DFT results

We ran rev-vdW-DF2//r²SCAN+rVV10 on the reaction O-H* + SiH3(NiPr2) → O-SiH3* + HNiPr2 (first ligand exchange) on Si(111), with one OH on each top Si atom (1.15 nm² cell) (remark: not checked against measurements) and found that its adsorption energy before reaction (negative if bound) is -0.55 eV, its reaction energy (from the separated reactants to the separated products) is -0.72 eV, its reaction energy (from the separated reactants to the adsorbed products, before desorption) is -1.03 eV and its desorption energy of the gaseous product is 0.32 eV.
We ran RPBE//r²SCAN+rVV10 on the ligand transfer F* + AlCl(CH3)2 → Cl* + AlF(CH3)2, which hands Cl to a top Sn atom (originally bonded to 6 F) on SnF4 (001) surface (1.65 nm² cell) (remark: not checked against measurements) and found that its adsorption energy before reaction (negative if bound) is -0.97 eV, its reaction energy (from the separated reactants to the separated products) is -0.42 eV, its reaction energy (from the separated reactants to the adsorbed products, before desorption) is -0.68 eV and its desorption energy of the gaseous product is 0.26 eV.